At the RPBE level, silicon at a substitutional site in cubic carbon (C) (space group Fd-3m) (1 in 32) (remark: doubtful: it includes the strain energy of another functional's geometry) shows a substitutional energy of 3.8 eV. According to DFT (PBE), the (001) surface of Mo (space group Im-3m) (6.3 Å film) has a specific surface energy of 3.2 J m⁻². Experiment gives Mo (Im-3m) a mean surface energy of 1.96 J/m² (solid-vapor, at the melting point). According to PET-OMat-S (machine-learned potential), the (001) surface of B19 MoPt (14.7 Å film) has a specific surface energy of 2.0 J m⁻². At the PET-MAD-S 1.6 (machine-learned potential) level, orthorhombic ordered Ba0.5Sr0.5F2 (space group Pmn21) shows a compression modulus of 60 GPa.